Computed values

Within r²SCAN, the (100) surface of CaPt3P (space group I4mm) (8.0 Å film) is found to have a density of states within about 0.2 eV of the Fermi level of 0.369 states/eV per atom. Within PET-OMAD-S (machine-learned potential), AuCuPd7 (space group Cm) is found to have a transverse speed of sound in a polycrystal of 1.883 km/s and an elastic Debye temperature of 259.9 K. Within HSE06, Co5Fe2Pd5 (space group C2/m) is found to have a largest spin moment on one atom of 3.531 μB. Within LDA, CsNaS2Zn (space group C2/c) is found to have a mean electron mass of 0.24 m_e. The (010) surface of Rb2TiF5 (space group Immm) (12.6 Å film) was studied in r2SCAN+D3(BJ)-ATM, where its net moment equals 0.1 μB/atom. PbHgZnS3 (space group C2) was studied in LDA, where its calculated band gap equals 0.5 eV. Cu4GeMg2Se8Si (space group Amm2) was studied in PET-OMAD-S+D3(BJ) (machine-learned potential), where its energy of formation equals -0.4 eV/atom. Within r²SCAN, CeScSi (space group I4/mmm) (remark: doubtful: the cell isn't fully relaxed) is found to have an energy of formation of -0.6 eV/atom.